Relaxed structures from a DFT study of ScI adsorbed on Sc/Si-terminated ScSi(010) (axes c < a < b)

They can include metastable forms and reference structures, such as a clean host or a free molecule. Learned potentials proposed many of the starting structures, and made any amorphous part.

A slab (ISc33Si32, net moment 0.9 μB), relaxed in rev-vdW-DF2 with the first 32 atoms held:
66
Lattice="10.8048 0 0 -0.896 10.7675 0 0 0 25" pbc="T T F"
Sc 0.619 0.673 6
Sc 6.022 0.673 6
Sc 3.096 3.365 6
Sc 8.499 3.365 6
Sc 0.171 6.057 6
Sc 5.574 6.057 6
Sc 2.648 8.749 6
Sc 8.051 8.749 6
Si 3.321 0.673 6.562
Si 8.723 0.673 6.562
Si 0.395 3.365 6.562
Si 5.798 3.365 6.562
Si 2.873 6.057 6.562
Si 8.275 6.057 6.562
Si -0.053 8.749 6.562
Si 5.35 8.749 6.562
Si 4.559 2.019 8.182
Si 9.961 2.019 8.182
Si 1.634 4.711 8.182
Si 7.036 4.711 8.182
Si 4.111 7.403 8.182
Si 9.514 7.403 8.182
Si 1.186 10.095 8.182
Si 6.588 10.095 8.182
Sc 1.858 2.019 8.744
Sc 7.26 2.019 8.744
Sc 4.335 4.711 8.744
Sc 9.738 4.711 8.744
Sc 1.41 7.403 8.744
Sc 6.812 7.403 8.744
Sc 3.887 10.095 8.744
Sc 9.289 10.095 8.744
Sc 4.553 2.022 10.934
Sc 9.959 2.017 10.94
Sc 1.631 4.713 10.933
Sc 7.029 4.702 10.935
Sc 4.11 7.407 10.94
Sc 9.515 7.397 10.935
Sc 1.191 10.101 10.941
Sc 6.589 10.091 10.939
Si 1.852 2.02 11.493
Si 7.259 2.018 11.502
Si 4.335 4.718 11.492
Si 9.731 4.706 11.509
Si 1.409 7.407 11.51
Si 6.812 7.391 11.491
Si 3.887 10.095 11.51
Si 9.296 10.095 11.482
Si 6.013 0.685 13.147
Si 8.499 3.352 13.145
Si 0.173 6.055 13.145
Si 5.56 6.062 13.141
Si 8.058 8.73 13.093
Si 0.619 0.679 13.157
Si 3.094 3.369 13.152
Si 2.651 8.753 13.167
Sc 8.712 0.628 13.631
Sc 3.313 0.681 13.586
Sc 0.395 3.36 13.588
Sc 5.795 3.376 13.588
Sc 2.874 6.057 13.582
Sc -0.09 8.756 13.639
Sc 5.397 8.773 13.642
Sc 8.27 6.062 13.677
Sc 8.134 8.81 15.674
I 8.091 6.135 16.629

A slab (ISc33Si32), relaxed in rev-vdW-DF2 with the first 32 atoms held:
66
Lattice="10.8048 0 0 -0.896 10.7675 0 0 0 25" pbc="T T F"
Sc 0.619 0.673 6
Sc 6.022 0.673 6
Sc 3.096 3.365 6
Sc 8.499 3.365 6
Sc 0.171 6.057 6
Sc 5.574 6.057 6
Sc 2.648 8.749 6
Sc 8.051 8.749 6
Si 3.321 0.673 6.562
Si 8.723 0.673 6.562
Si 0.395 3.365 6.562
Si 5.798 3.365 6.562
Si 2.873 6.057 6.562
Si 8.275 6.057 6.562
Si -0.053 8.749 6.562
Si 5.35 8.749 6.562
Si 4.559 2.019 8.182
Si 9.961 2.019 8.182
Si 1.634 4.711 8.182
Si 7.036 4.711 8.182
Si 4.111 7.403 8.182
Si 9.514 7.403 8.182
Si 1.186 10.095 8.182
Si 6.588 10.095 8.182
Sc 1.858 2.019 8.744
Sc 7.26 2.019 8.744
Sc 4.335 4.711 8.744
Sc 9.738 4.711 8.744
Sc 1.41 7.403 8.744
Sc 6.812 7.403 8.744
Sc 3.887 10.095 8.744
Sc 9.289 10.095 8.744
Sc 4.562 2.016 10.925
Sc 9.959 2.019 10.939
Sc 7.031 4.711 10.941
Sc 4.111 7.406 10.939
Sc 9.515 7.402 10.941
Sc 1.185 10.1 10.941
Sc 6.583 10.099 10.928
Sc 1.631 4.714 10.951
Si 1.852 2.021 11.495
Si 7.266 2.025 11.494
Si 4.332 4.716 11.495
Si 9.73 4.705 11.493
Si 1.416 7.41 11.492
Si 6.806 7.406 11.505
Si 3.882 10.089 11.494
Si 9.286 10.1 11.505
Si 6.025 0.67 13.149
Si 3.123 3.34 13.097
Si 0.159 6.068 13.097
Si 0.62 0.697 13.157
Si 8.503 3.355 13.163
Si 5.549 6.054 13.157
Si 2.658 8.745 13.164
Si 8.045 8.754 13.152
Sc 3.327 0.67 13.578
Sc 8.721 0.675 13.583
Sc 5.8 3.358 13.578
Sc 8.272 6.055 13.625
Sc -0.05 8.751 13.624
Sc 5.348 8.75 13.583
Sc 0.423 3.414 13.674
Sc 2.826 6.025 13.673
Sc -0.206 6.4 15.655
I 1.829 4.537 16.308

A slab (ISc33Si32), relaxed in rev-vdW-DF2 with the first 32 atoms held:
66
Lattice="10.8048 0 0 -0.896 10.7675 0 0 0 25" pbc="T T F"
Sc 0.619 0.673 6
Sc 6.022 0.673 6
Sc 3.096 3.365 6
Sc 8.499 3.365 6
Sc 0.171 6.057 6
Sc 5.574 6.057 6
Sc 2.648 8.749 6
Sc 8.051 8.749 6
Si 3.321 0.673 6.562
Si 8.723 0.673 6.562
Si 0.395 3.365 6.562
Si 5.798 3.365 6.562
Si 2.873 6.057 6.562
Si 8.275 6.057 6.562
Si -0.053 8.749 6.562
Si 5.35 8.749 6.562
Si 4.559 2.019 8.182
Si 9.961 2.019 8.182
Si 1.634 4.711 8.182
Si 7.036 4.711 8.182
Si 4.111 7.403 8.182
Si 9.514 7.403 8.182
Si 1.186 10.095 8.182
Si 6.588 10.095 8.182
Sc 1.858 2.019 8.744
Sc 7.26 2.019 8.744
Sc 4.335 4.711 8.744
Sc 9.738 4.711 8.744
Sc 1.41 7.403 8.744
Sc 6.812 7.403 8.744
Sc 3.887 10.095 8.744
Sc 9.289 10.095 8.744
Sc 4.564 2.02 10.94
Sc 9.963 2.017 10.95
Sc 1.635 4.713 10.939
Sc 7.031 4.716 10.926
Sc 4.115 7.399 10.929
Sc 9.512 7.398 10.94
Sc 1.183 10.097 10.94
Sc 6.586 10.093 10.94
Si 1.864 2.027 11.492
Si 7.262 2.015 11.495
Si 4.328 4.707 11.494
Si 9.741 4.71 11.495
Si 1.412 7.399 11.505
Si 6.815 7.41 11.494
Si 3.89 10.092 11.506
Si 9.282 10.088 11.492
Si 0.629 0.663 13.096
Si 8.471 3.39 13.097
Si 5.568 6.061 13.149
Si 6.044 0.677 13.157
Si 3.091 3.377 13.163
Si 0.169 6.034 13.157
Si 2.652 8.745 13.155
Si 8.039 8.753 13.163
Sc 3.321 0.679 13.624
Sc 5.793 3.373 13.579
Sc 2.873 6.057 13.583
Sc 8.266 6.061 13.578
Sc -0.059 8.747 13.624
Sc 5.349 8.748 13.583
Sc 8.767 0.706 13.675
Sc 0.366 3.317 13.675
Sc 0.992 0.33 15.655
I 9.764 2.199 16.305

A slab (ISc33Si32, net moment 0.9 μB), relaxed in rev-vdW-DF2 with the first 32 atoms held:
66
Lattice="10.8048 0 0 -0.896 10.7675 0 0 0 25" pbc="T T F"
Sc 0.619 0.673 6
Sc 6.022 0.673 6
Sc 3.096 3.365 6
Sc 8.499 3.365 6
Sc 0.171 6.057 6
Sc 5.574 6.057 6
Sc 2.648 8.749 6
Sc 8.051 8.749 6
Si 3.321 0.673 6.562
Si 8.723 0.673 6.562
Si 0.395 3.365 6.562
Si 5.798 3.365 6.562
Si 2.873 6.057 6.562
Si 8.275 6.057 6.562
Si -0.053 8.749 6.562
Si 5.35 8.749 6.562
Si 4.559 2.019 8.182
Si 9.961 2.019 8.182
Si 1.634 4.711 8.182
Si 7.036 4.711 8.182
Si 4.111 7.403 8.182
Si 9.514 7.403 8.182
Si 1.186 10.095 8.182
Si 6.588 10.095 8.182
Sc 1.858 2.019 8.744
Sc 7.26 2.019 8.744
Sc 4.335 4.711 8.744
Sc 9.738 4.711 8.744
Sc 1.41 7.403 8.744
Sc 6.812 7.403 8.744
Sc 3.887 10.095 8.744
Sc 9.289 10.095 8.744
Sc 4.563 2.019 10.94
Sc 9.965 2.013 10.934
Sc 1.625 4.702 10.935
Sc 7.032 4.711 10.939
Sc 4.105 7.404 10.936
Sc 9.512 7.4 10.94
Sc 1.188 10.092 10.933
Sc 6.595 10.101 10.941
Si 1.865 2.019 11.492
Si 7.26 2.019 11.509
Si 4.323 4.71 11.491
Si 9.736 4.708 11.502
Si 1.406 7.396 11.509
Si 6.812 7.409 11.481
Si 3.892 10.094 11.51
Si 9.291 10.088 11.494
Si 3.102 3.352 13.141
Si 8.51 3.357 13.148
Si 0.16 6.055 13.144
Si 5.556 6.062 13.093
Si 2.647 8.75 13.143
Si 0.624 0.67 13.153
Si 6.025 0.677 13.167
Si 8.057 8.748 13.158
Sc 3.32 0.675 13.583
Sc 8.731 0.666 13.586
Sc 0.406 3.361 13.587
Sc 5.816 3.414 13.642
Sc 8.232 6.042 13.63
Sc -0.057 8.748 13.588
Sc 5.36 8.712 13.639
Sc 2.879 6.052 13.678
Sc 5.628 6.157 15.674
I 2.968 5.872 16.63
